When the reactant-side complex (gas-phase insertion, PtCl2(CO)2 + SiH2 → Pt(SiH2Cl)Cl(CO)2) (S = 0) is calculated with r2SCAN-D4//ωB97X-D3(BJ) (remark: not checked against measurements), the enthalpy change from the free reactants at 298 K is -85.5 kJ/mol. We ran r2SCAN+rVV10 on interstitial Co inside the layer in free-standing monolayer 2H-WS2 (remark: the same atoms are lower as another defect; such values missed their lab check) and found that its (2+/1+) CTL above the VBM is -0.44 eV, its (2+/1+) CTL below the CBM is 2.41 eV, its ε(+2/+1) − E_vac is -6.39 eV, its (1+/0) CTL above the VBM is 0.26 eV, its (1+/0) CTL below the CBM is 1.72 eV and its ε(+1/0) − E_vac is -5.70 eV. We ran r²SCAN on a Zn atom (bonded to 4 O at 1.95 to 2.04 Å) (the higher in coupling of 2 such) in amorphous indium gallium zinc oxide with an atomic ratio of In:Ga:Zn = 5:1:6 (sample 4, generated by quenching, no defect introduced) (remark: such values missed their lab check; a learned potential made the glass) and found that its ⁶⁷Zn quadrupole coupling C_Q (eQV_zz/h) is 18.4 MHz and its quadrupolar asymmetry parameter η_Q is 0.42. When O3 adsorbed on hydroxylated β-Ga2O3(010), with 5.8 terminal OH and 5.8 bridging OH per nm² (coverage 0.73 per nm², intact) is calculated with rev-vdW-DF2//r2SCAN+rVV10 (remark: not checked against measurements), the adsorption energy E_ads (negative = exothermic) is -0.38 eV. When the loss of one Br atom from adsorbed CH3Br to the N/Ti-terminated TiN(100) surface, leaving CH3* and Br* is calculated with rev-vdW-DF2 (remark: this method missed its lab check), the forward barrier E_a,fwd, referenced to the adsorbed reactant is 0.36 eV and the saddle-point energy with respect to the gaseous reactant is -0.13 eV. We ran harmonic transition-state theory on r2SCAN+rVV10//rev-vdW-DF2 on the elementary step NH3* + Cl* → NH2* + HCl* on Al/Ir-terminated IrAl(110) (remark: the same calculation in rev-vdW-DF2 missed its lab check on barriers; a lower minimum lies just before the saddle) and found that its log10(k_f/s⁻¹) at 200 °C, per site at unit coverages is -2.2, its log10(k_f/s⁻¹) at 300 °C, per site at unit coverages is 0.2 and its log10(k_f/s⁻¹) at 400 °C, per site at unit coverages is 1.9. We ran HSE06 on r2SCAN+rVV10 geometries on the 180° domain wall on (010) in polar orthorhombic (Pca21) Hf0.5Zr0.5O2 (with the tetragonal pattern reversed and the polar layers in register, which is locally Pbca, cations ordered in planes that alternate along c, at +2% biaxial strain across the polar axis) (remark: not checked against measurements) and found that its calculated electronic band gap (of a single domain, on the supercell's k-mesh) is 5.59 eV, its calculated electronic band gap (with the walls, on the supercell's k-mesh) is 5.51 eV, its valence band maximum relative to that of a single domain is -0.01 eV and its conduction band edge relative to a single domain's is -0.09 eV. We ran HSE on a Ge substitutional on Si (Ge_{Si}) in β-Si3N4 (space group P63/m, hexagonal) (spin-polarized, total moment 0 μB at charge state 0 and 1 μB at charge state -1) (remark: one charge is never the lowest (negative U); such values missed their lab check) and found that its relaxation energy in charge state 0, from the equilibrium geometry of charge state -1 is 1.67 eV, its Huang-Rhys parameter for charge state 0, from the relaxed geometry of charge state -1 is 35, its effective phonon frequency ħΩ for charge state 0 in the 0/-1 configuration coordinate diagram is 43 meV, its effective phonon frequency ħΩ for charge state -1 in the 0/-1 configuration coordinate diagram is 40 meV and its luminescence band width at 0 K for capture of a hole by the defect with charge -1 is 0.70 eV.